Computed values

As2AuPd7 in I4/mmm
functional: r2SCAN
plasma energy ħω_p: 4.64 eV
root-mean-square Fermi velocity: 5.11 ×10⁵ m/s
product of resistivity and mean free path: 13.8 ×10⁻¹⁶ Ω m²
smallest principal plasma frequency: 4.43 eV
plasma frequency along the direction where it is highest: 5.02 eV
ρ × λ (best axis): 12.3 ×10⁻¹⁶ Ω m²

Co6Mo2P3 in Pmmn
functional: r2SCAN
plasma energy ħω_p: 1.84 eV
root-mean-square Fermi velocity: 1.44 ×10⁵ m/s
product of resistivity and mean free path: 24.4 ×10⁻¹⁶ Ω m²
smallest principal plasma frequency: 1.46 eV
plasma frequency along the direction where it is highest: 2.22 eV
ρ × λ (best axis): 17.5 ×10⁻¹⁶ Ω m²

AuPtZn in P2/m
functional: r2SCAN
plasma energy ħω_p: 6.55 eV
root-mean-square Fermi velocity: 10.6 ×10⁵ m/s
product of resistivity and mean free path: 12.6 ×10⁻¹⁶ Ω m²
smallest principal plasma frequency: 5.60 eV
plasma frequency along the direction where it is highest: 7.42 eV
ρ × λ (best axis): 10.3 ×10⁻¹⁶ Ω m²

Ca2N5W2 in C2/m
functional: r2SCAN
plasma energy ħω_p: 1.62 eV
root-mean-square Fermi velocity: 3.14 ×10⁵ m/s
product of resistivity and mean free path: 61.5 ×10⁻¹⁶ Ω m²
smallest principal plasma frequency: 0.40 eV
plasma frequency along the direction where it is highest: 2.57 eV
ρ × λ (best axis): 25.2 ×10⁻¹⁶ Ω m²

Zr4AlC2S in P-6m2
functional: r2SCAN
plasma energy ħω_p: 2.95 eV
root-mean-square Fermi velocity: 4.95 ×10⁵ m/s
product of resistivity and mean free path: 28.7 ×10⁻¹⁶ Ω m²
smallest principal plasma frequency: 1.81 eV
plasma frequency along the direction where it is highest: 3.37 eV
ρ × λ (best axis): 22.3 ×10⁻¹⁶ Ω m²

Ge2SiSr2Zn in P63/mmc
functional: r2SCAN
plasma energy ħω_p: 1.10 eV
root-mean-square Fermi velocity: 3.90 ×10⁵ m/s
product of resistivity and mean free path: 178 ×10⁻¹⁶ Ω m²
smallest principal plasma frequency: 0.79 eV
plasma frequency along the direction where it is highest: 1.23 eV
ρ × λ (best axis): 149 ×10⁻¹⁶ Ω m²

In5SnSr6 in Cmmm
functional: r2SCAN
plasma energy ħω_p: 4.18 eV
root-mean-square Fermi velocity: 6.33 ×10⁵ m/s
product of resistivity and mean free path: 19.0 ×10⁻¹⁶ Ω m²
smallest principal plasma frequency: 4.03 eV
plasma frequency along the direction where it is highest: 4.29 eV
ρ × λ (best axis): 17.5 ×10⁻¹⁶ Ω m²

SrAuO2 in Pmma
functional: r2SCAN
plasma energy ħω_p: 4.27 eV
root-mean-square Fermi velocity: 9.35 ×10⁵ m/s
product of resistivity and mean free path: 25.7 ×10⁻¹⁶ Ω m²
smallest principal plasma frequency: 0.41 eV
plasma frequency along the direction where it is highest: 7.32 eV
ρ × λ (best axis): 8.73 ×10⁻¹⁶ Ω m²

Ca3Co4Sn4 in I-43m
functional: r2SCAN
plasma energy ħω_p: 1.72 eV
root-mean-square Fermi velocity: 1.67 ×10⁵ m/s
product of resistivity and mean free path: 31.3 ×10⁻¹⁶ Ω m²

Ca2Ag6Sn in C2/m
functional: r2SCAN
plasma energy ħω_p: 3.92 eV
root-mean-square Fermi velocity: 6.44 ×10⁵ m/s
product of resistivity and mean free path: 23.2 ×10⁻¹⁶ Ω m²
smallest principal plasma frequency: 3.29 eV
plasma frequency along the direction where it is highest: 4.90 eV
ρ × λ (best axis): 17.2 ×10⁻¹⁶ Ω m²

BaCaCu2 in Amm2
functional: r2SCAN
plasma energy ħω_p: 3.49 eV
root-mean-square Fermi velocity: 4.39 ×10⁵ m/s
product of resistivity and mean free path: 19.6 ×10⁻¹⁶ Ω m²
smallest principal plasma frequency: 2.67 eV
plasma frequency along the direction where it is highest: 4.14 eV
ρ × λ (best axis): 15.5 ×10⁻¹⁶ Ω m²

Mg2AuGa2 in C2/m
functional: r2SCAN
plasma energy ħω_p: 5.92 eV
root-mean-square Fermi velocity: 9.40 ×10⁵ m/s
product of resistivity and mean free path: 14.2 ×10⁻¹⁶ Ω m²
smallest principal plasma frequency: 4.77 eV
plasma frequency along the direction where it is highest: 7.32 eV
ρ × λ (best axis): 10.1 ×10⁻¹⁶ Ω m²